First-principles data

SiO$_2$(101) (α-cristobalite, 4.9 single silanols/nm²), band of the antisymmetric Si-O stretch of O bonded to two Si (one mode per cell) at the reacting site before the step O-SiMe3* + Si2Cl6 → O-Si(SiCl3)Cl2* + SiMe3Cl (earlier: SiMe3(NMe2) binds at O-H and loses NMe2 as HNMe2; SiCl3 = trichlorosilyl), 1.6 nm² cell
functional: r²SCAN+rVV10
remark: not checked against measurements
integrated IR absorption intensity per cell, polarised along the surface normal: 370 km/mol